First-principles data

When KLaO [P4/nmm] is calculated with DFT-r2SCAN, the rigidity modulus is 8 GPa and the elastic modulus is 20 GPa.

When Ta4SbS [P4mm] is calculated with DFT-r2SCAN, the magnetic moment is 0.00 μ_B/atom.

We ran r2SCAN, initial state alone on Cd5In2Sn5O18 [P21/m] (element: In) and found that its mean initial-state In 3d5/2 core-level binding energy is 441.03 eV and its span of 3d5/2 core-level energies over all indium sites without final-state effects is 0.94 eV.

When Er3O3SeCl(0001) [R-3m] is calculated with r2SCAN+rVV10, the surface energy γ is 0.12 J/m2.

When RuRh(0001) [P-3m1] is calculated with RPBE, the adsorption energy of atomic nitrogen at the GGA-RPBE level is 0.32 eV, the adsorption energy of atomic oxygen at the GGA-RPBE level is 0.83 eV and the RPBE adsorption energy difference E_ads(N) − E_ads(O) is -0.51 eV.

When V2WS4 [P-1] is calculated with DFT-r2SCAN, the calculated density is 5.92 g/cm3, the energy relative to competing phases is 75 meV/atom, the cohesive energy of the solid is 5.23 eV/atom and the DOS at EF is 0.32 per eV per atom.

We ran r2SCAN+U+rVV10 on CoO2 [P-31m] and found that its magnetic moment is 0.00 μ_B/atom.

We ran the study of doping limits (r2SCAN, against HSE06's band edges) on ZnTeO4 [P2/c] and found that its n-type doping limit (E_CBM − EF) is -0.77 eV, its EF − EV at the p-type doping limit is 1.52 eV and its lesser of the p-type doping limit above EV and the n-type doping limit below EC is -0.77 eV.

We ran DFT-HSE06 on BaGaI3 [Pnma] and found that its average volume per atom is 43.0 Å³/atom.

We ran DFT-PBEsol on Sm4Re3Al5(010) [C2221] and found that its surface energy γ is 1.47 J/m2.

We ran DFT-r2SCAN on Ca2Gd3Si3O13 [P63/m] and found that its heat of formation is -3.35 eV/atom.

We ran DFT-r2SCAN on Y4Hf5N10(001) [C2/m] and found that its surface energy γ is 1.30 J/m2.

When Ta2VC3(10-1) [C2/m] is calculated with DFT-r2SCAN, the surface energy γ is 1.62 J/m2.

When Zr2AlN MAX phase is calculated with r2SCAN+rVV10, the computed band gap is 0.00 eV.

When Ba7MgIr8F48 [P1] is calculated with DFT-r2SCAN, the calculated density is 6.24 g/cm3, the energy relative to competing phases is 23 meV/atom and the cohesive energy of the solid is 4.47 eV/atom.

We ran DFT-r2SCAN on Co2Ni3P3 [I-4m2] and found that its average volume per atom is 12.4 Å³/atom.